Computed values

When Ba4GeP (space group P4/mmm) is calculated with GGA-PBEsol, the second-order elastic constant C33 is 54.88 GPa, the second-order elastic constant C44 is 5.58 GPa, the direction-averaged Drude plasma frequency is 2.018 eV, the ab-plane unscreened plasma frequency is 2.036 eV, the c-axis unscreened plasma energy is 1.982 eV and the directionally averaged resistivity–mean free path product is 33.73 10⁻¹⁶ Ω m².
When TiWC (space group I4_1md) is calculated with GGA-PBEsol, the second-order elastic constant C33 is 301.7 GPa, the second-order elastic constant C44 is 122.5 GPa, the Poisson's ratio (Voigt–Reuss–Hill average) is 0.289, the longitudinal wave speed cL in a polycrystal is 6.028 km/s, the aggregate shear-wave velocity VS is 3.282 km/s and the Debye characteristic temperature from elastic data is 472.2 K.
We ran vdW-DF-cx on NaLiCdSnTe4 (space group I-4) and found that its second-order elastic constant C33 is 21.30 GPa, its second-order elastic constant C44 is 7.59 GPa, its maximum zone-centre phonon frequency ω_max of the modelled cell is 338.3 cm-1, its Poisson's ratio (Voigt–Reuss–Hill average) is 0.394, its longitudinal wave speed cL in a polycrystal is 2.592 km/s and its aggregate shear-wave velocity VS is 1.086 km/s.
When TaSbO5 (space group P4/n) is calculated with GGA-PBEsol, the second-order elastic constant C33 is 212.9 GPa, the second-order elastic constant C44 is 41.27 GPa, the maximum zone-centre phonon frequency ω_max of the modelled cell is 883.7 cm-1, the Poisson's ratio (Voigt–Reuss–Hill average) is 0.215, the longitudinal wave speed cL in a polycrystal is 4.210 km/s and the aggregate shear-wave velocity VS is 2.538 km/s.
We ran GGA-PBEsol on InB3P2Sb2 (space group P-4m2) and found that its second-order elastic constant C33 is 190.9 GPa, its second-order elastic constant C44 is 78.96 GPa, its Poisson's ratio (Voigt–Reuss–Hill average) is 0.233, its empirically estimated Vickers hardness is 9.920 GPa, its longitudinal wave speed cL in a polycrystal is 5.963 km/s and its aggregate shear-wave velocity VS is 3.520 km/s.
We ran HSE06 hybrid DFT on BaMgCu2Al2 (space group P-3m1) and found that its second-order elastic constant C33 is 89.94 GPa, its second-order elastic constant C44 is 22.55 GPa, its Poisson's ratio (Voigt–Reuss–Hill average) is 0.248, its longitudinal wave speed cL in a polycrystal is 4.607 km/s, its aggregate shear-wave velocity VS is 2.666 km/s and its Debye characteristic temperature from elastic data is 314.1 K.
When KBiF6 (space group P312) is calculated with GGA-PBEsol, the second-order elastic constant C33 is 21.19 GPa, the second-order elastic constant C44 is 10.67 GPa, the Poisson's ratio (Voigt–Reuss–Hill average) is 0.331, the longitudinal wave speed cL in a polycrystal is 1.966 km/s, the aggregate shear-wave velocity VS is 0.988 km/s and the Debye characteristic temperature from elastic data is 120.1 K.
When SrLaIr2P2 (space group P-3m1) is calculated with GGA-PBEsol, the second-order elastic constant C33 is 130.0 GPa, the second-order elastic constant C44 is 36.37 GPa, the Poisson's ratio (Voigt–Reuss–Hill average) is 0.348, the longitudinal wave speed cL in a polycrystal is 4.301 km/s, the aggregate shear-wave velocity VS is 2.078 km/s and the Debye characteristic temperature from elastic data is 253.2 K.
When YSc2Al6 (space group P6/mmm) is calculated with HSE06 hybrid DFT, the second-order elastic constant C33 is 114.2 GPa, the second-order elastic constant C44 is 79.39 GPa, the Poisson's ratio (Voigt–Reuss–Hill average) is 0.177, the longitudinal wave speed cL in a polycrystal is 7.310 km/s, the aggregate shear-wave velocity VS is 4.577 km/s and the Debye characteristic temperature from elastic data is 560.3 K.
We ran r2SCAN meta-GGA on RuNi2Al3 (space group P4/mmm) and found that its second-order elastic constant C33 is 342.4 GPa, its second-order elastic constant C44 is 121.0 GPa, its Poisson's ratio (Voigt–Reuss–Hill average) is 0.257, its longitudinal wave speed cL in a polycrystal is 7.024 km/s, its aggregate shear-wave velocity VS is 4.016 km/s and its Debye characteristic temperature from elastic data is 575.1 K.
We ran N12 on MgHfZn (space group P4/nmm) and found that its second-order elastic constant C33 is 97.59 GPa, its second-order elastic constant C44 is 76.08 GPa, its Poisson's ratio (Voigt–Reuss–Hill average) is 0.265, its longitudinal wave speed cL in a polycrystal is 4.070 km/s, its aggregate shear-wave velocity VS is 2.302 km/s and its Debye characteristic temperature from elastic data is 286.8 K.
We ran GGA-PBEsol on WMoPd4 (space group P4/mmm) and found that its second-order elastic constant C33 is 354.7 GPa, its second-order elastic constant C44 is 126.5 GPa, its direction-averaged Drude plasma frequency is 6.814 eV, its ab-plane unscreened plasma frequency is 7.386 eV, its c-axis unscreened plasma energy is 5.493 eV and its directionally averaged resistivity–mean free path product is 6.511 10⁻¹⁶ Ω m².